DFT results

Calculations on TlAg₅Te₄ [No. 71] with r2SCAN+rVV10 yield a unscreened plasma energy of free electrons of 2.81 eV, a least unscreened plasma energy over polarisations of 1.62 eV, a lowest plasmon of 12.68 eV, a sunlight absorbed by an opaque piece of 60 %, a daylight through a 10 nm film of 55 % and a width of hyperbolic range of 0.00 eV. With r2SCAN, we obtain for Mo₂Pt [No. 12] a unscreened plasma energy of free electrons of 4.58 eV, a least unscreened plasma energy over polarisations of 3.69 eV, a lowest plasmon of 12.39 eV, a plasmonic quality −ε1/ε2 at 633 nm of 0.06, a sunlight absorbed by an opaque piece of 34 % and a daylight through a 10 nm film of 11 %.